- the reaction AlH(CH3)* → Al(CH3)* + H* on Al-terminated RuAl(100): r2SCAN+rVV10//rev-vdW-DF2 (remark: this method puts whole depositions too far uphill) energy of reaction with all species adsorbed separately 0.99 eV
- Si(100)-2×1:H, with a single H on every dimer atom, reaction Mo(C6H6)2 → Mo(C6H6)* + C6H6, 1.18 nm² cell: rev-vdW-DF2//r2SCAN+rVV10 (remark: not checked against measurements; a structure isn't fully relaxed; other bonds change too) reaction energy from the separated reactants to the adsorbed products 0.03 eV, overall reaction energy, separated reactants to separated products 0.39 eV
- N(CH3)2* + NH3* → HN(CH3)2* + NH2* on Mo(110): RPBE//rev-vdW-DF2 (remark: not checked against measurements) energy of reaction with all species adsorbed separately -0.17 eV
- the reaction CH* → C* + H* on Cu(111): r2SCAN+rVV10//rev-vdW-DF2 (remark: not checked against measurements) energy of reaction with all species adsorbed separately 1.13 eV
- the reaction SiCl3* → SiCl2* + Cl* on Si-terminated C54-TiSi2(111): RPBE//rev-vdW-DF2 (remark: not checked against measurements) energy of reaction with all species adsorbed separately 0.08 eV
- CN(a) → C(a) + N(a) step on a NbSi2(10-12) slab with Si termination: optB88-vdW//rev-vdW-DF2 (remark: not checked against measurements; the surface itself rearranges) energy of reaction with all species adsorbed separately -0.59 eV
- CNH2* dissociation into NH2* and C* on the Co/Si-terminated CoSi(100) surface: r2SCAN+rVV10//rev-vdW-DF2 (remark: not checked against measurements; the surface itself rearranges; the energy of spin polarization is rev-vdW-DF2's; the slab's lower magnetic state isn't used) energy of reaction with all species adsorbed separately -0.05 eV
- otherwise clean Si(001)-2×1, with one Ge atom just under the site, reaction GeH3* → GeH2* + H* (decomposition of an adsorbed fragment; the group's H moves to a surface Si atom that is two bonds from its site, and its Ge atom bonds to a surface Si atom that is three or more bonds from its site) at the two atoms of one dimer (Si-GeH3 and Si-H), 2.36 nm² cell: r2SCAN+rVV10 (remark: not checked against measurements) ΔE_r (product at best site found) -1.09 eV
- amorphous SiOCN with 11% H (modelled as Si40O40N18C10H14), reaction Si-O + HF → Si-F + H-O of one molecule with one Si-O bond, lowest found in a search over such bonds: r2SCAN on r2SCAN+rVV10 geometries (remark: the same calculation in r2SCAN+rVV10 missed its lab check on reaction energies; the glass is a bond-switching model) energy of reaction from the separated gas molecule and glass, negative when energetically favored -1.29 eV
- the reaction Ta(NH3)Cl4* → Ta(NH2)Cl4* + H* on N-terminated ε-TaN(10-11): rev-vdW-DF2 (remark: this method puts whole depositions too far uphill; a bond is so stretched that an adsorbate may be little more than its pieces) energy of reaction with all species adsorbed separately -1.06 eV
- the reaction CH2CH* → CH2* + CH* on Al/Ir-terminated IrAl(110): rev-vdW-DF2 (remark: not checked against measurements) energy of reaction with all species adsorbed separately 0.76 eV
- elementary step TiHF3(ads) + H(ads) → TiF3(ads) + H2(ads) on the Al-terminated (110) surface of Al3Ti: rev-vdW-DF2 (remark: this method puts whole depositions too far uphill) energy of reaction with all species adsorbed separately 0.76 eV
- amorphous SiO2 with 4.1 OH/nm², reaction MoF6 → MoF5* + F* at a full inhibitor layer of bis(dimethylamino)dimethylsilane (bound by SiMe2(NMe2)2 + H* → SiC4H12N* + C2H7N; 2.1 per nm²), less one molecule per cell,, 1.45 nm² cell: rev-vdW-DF2//r2SCAN+rVV10 (remark: not checked against measurements; a product has no bond to the surface, and might desorb; one patch of a glass that a learned potential made; the reference layer relaxed to a lower form; the slab has a lower form) reaction energy from the separated reactants to the adsorbed products -0.71 eV
- amorphous Si3N4 with 4.3×10¹⁴ cm⁻² NH2 and 4.3×10¹⁴ cm⁻² NH, reaction Ge2H6 → Ge2H5* + H* (with the H going to the surface's N, opening one of the surface's Si-N bonds), 1.16 nm² cell: r2SCAN+rVV10 (remark: not checked against measurements; its edge-sharing tetrahedra may be unusually reactive; one patch of a glass that a learned potential made; the slab has a lower form) reaction energy from the separated reactants to the adsorbed products -0.07 eV
- InN(11-20) clean surface, reaction Ga (adatom) + In (top layer) → Ga (top layer) + In (adatom) (an adatom's exchange into the top layer), 1.40 nm² cell: r2SCAN+rVV10 (remark: not checked against measurements) Δ_rE -1.12 eV, ΔE_r (product at best site found) -1.21 eV
- otherwise H-covered GaN(0001), strained by +1.5% in its plane, reaction CH3* + H* → CH4(g) (recombinative desorption) at two neighbouring top atoms (Ga-CH3 and Ga-H), H on three top atoms in four, 1.08 nm² cell: RPBE//r2SCAN+rVV10 (remark: not checked against measurements) ΔE_rxn (separated products) 1.43 eV, reaction energy to the adsorbed products, before desorption 1.58 eV, desorption energy of the gaseous product -0.16 eV
- dissociation of BH2N(C(CH3)(NCH(CH3)2))(CH(CH3)2)* into iPr-amd* and BH2* on the Co(0001) surface, iPr-amd: N,N'-diisopropylacetamidinate: optB88-vdW//rev-vdW-DF2 (remark: not checked against measurements) energy of reaction with all species adsorbed separately 0.70 eV
- *SiH3Cl → *SiH3 + *Cl on the Si/Ti-terminated Ti5Si3(0001) facet: RPBE//rev-vdW-DF2 (remark: not checked against measurements; its magnetic state may differ from rev-vdW-DF2's; the program warned about an electronic state) energy of reaction with all species adsorbed separately -1.33 eV
- conversion of adsorbed CCHCHCHC(C)CHC and adsorbed oxygen into adsorbed CCHC(C)CHCHCC and adsorbed OH on Ru(0001): optB88-vdW//rev-vdW-DF2 (remark: not checked against measurements) energy of reaction with all species adsorbed separately 1.13 eV
- hydrogenated amorphous SiC with 42 atomic percent hydrogen (simulated as Si40C44H60), reaction Si-H + HCl → Si-Cl + H2 of one molecule with one Si-H bond, at one 1.49 Å bond picked for a low transition state and for a low product, with the attacked Si bonded to 1 H and 3 C, and the leaving H to 1 Si: PBE0-D3(BJ) on r2SCAN+rVV10 geometries (remark: the same calculation in r2SCAN+rVV10 missed its lab check on reaction energies; the glass is a bond-switching model) ΔE_rxn (vs. free molecule + empty glass, by-product removed to the gas phase, negative = favourable) -1.07 eV
- TiN (100), bare, reaction [C2H3O2]* + Mo(cht)(CO)3 → [C2H3O2]Mo(cht)(CO)2* + CO (Mo(cht)(CO)3 = tricarbonyl(cycloheptatriene)molybdenum) at a full inhibitor layer of acetic acid (bound by AcOH → C2H3O2* + ½ H2; 5.6 per nm²), less one molecule per cell,, 1.78 nm² cell: r2SCAN+rVV10 (remark: not checked against measurements) reaction energy from the separated reactants to the adsorbed products 1.11 eV, overall reaction energy, separated reactants to separated products 1.21 eV
- decomposition of surface-bound Ni(NO) to Ni* and NO* on Si-terminated NiSi2 (111): r2SCAN+rVV10//rev-vdW-DF2 (remark: this method puts whole depositions too far uphill; the surface itself rearranges) energy of reaction with all species adsorbed separately -0.07 eV
- dissociation of adsorbed Ir(CO) into Ir* and CO* on Ir(111): r2SCAN+rVV10//rev-vdW-DF2 (remark: this method puts whole depositions too far uphill) energy of reaction with all species adsorbed separately 0.08 eV
- bare wz-ZnO(10-10) surface, reaction SiMe3(NMe2) → SiMe3* + NMe2* (dissociative adsorption), 1.34 nm² cell: HSE06-D3(BJ)//r2SCAN+rVV10 (remark: not checked against measurements; a structure isn't fully relaxed; charge probably enters the slab's conduction band, so it's sensitive to the k-mesh and method) E_rxn (product vs. separated reactants) -1.43 eV